## Y$_{2}$Cu$_{3}$InGa$_{4}$ (C222, orthorhombic), Zn atom occupying a Ga lattice site ($\mathrm{Zn_{Ga}}$) (site 1 of 3), 1-in-12 replacement
r2SCAN meta-GGA results
lattice parameter a: 5.794 Å
unit-cell parameter b: 5.815 Å
c lattice constant: 10.62 Å
avg. dopant–NN distance (4 neighbors): 2.457 Å
relative change in volume per atom: -0.006 %

## Nb$_{2}$AlC MAX phase (P6$_{3}$/mmc, hexagonal), La atom occupying a Nb lattice site ($\mathrm{La_{Nb}}$), 1-in-16 replacement
HSE06 hybrid DFT results
D(E) averaged from about 0.4 eV below to about 0.4 eV above E$_{F}$: 0.295 states/eV per atom